First-principles data

F₃NNd₂ in C2/m; DFT-HSE06 (remark: 4f levels left out); calculated band gap: 4.0 eV
As₃Sc₄Se in Pm3̄m; DFT-r2SCAN; formation energy: -1.7 eV/atom
Ba4ZnGa in P4/mmm; r2SCAN+rVV10; electrons per atom (filled shells, Ba 5p): 6.0; band centre from the Fermi level (filled shells, Ba 5p): -14.27 eV; electrons per atom (filled shells, Zn 3d): 10; band centre from the Fermi level (filled shells, Zn 3d): -7.13 eV; electrons per atom (filled shells, Ga 4s): 1.7; band centre from the Fermi level (filled shells, Ga 4s): -5.56 eV
AlCu₄GaScTi in P4/mmm; DFT-r2SCAN; interband ε2 (3 eV): 14; interband ε2 (5 eV): 13
EuIn intermetallic in P4/mmm; DFT-r2SCAN; largest spin moment within a sphere: 6.91 μB
cesium silver ruthenium chloride CsAgRuCl₆ in C2; r2SCAN+rVV10; nearest neighbours (Ru–Cl): 2.31 Å; nearest neighbours (Ag–Cl): 2.63 Å; nearest neighbours (Cs–Cl): 3.38 Å
potassium silver tin fluoride KAg₂SnF₈ in P2/m; r2SCAN shifted to the HSE06 gap; refractive index at long wavelengths: 1.88; electronic permittivity: 3.53; refractive index at 589 nm: 1.31; birefringence at long wavelengths: 0.846; birefringence at 589 nm: 0.520; onset of direct absorption at 1 per μm: 1.39 eV
TlAgO2 in R-3m; DFT-r2SCAN; mean Bader charge (Tl): 1.61 e; mean Bader charge (Ag): 0.52 e; mean Bader charge (O): -1.06 e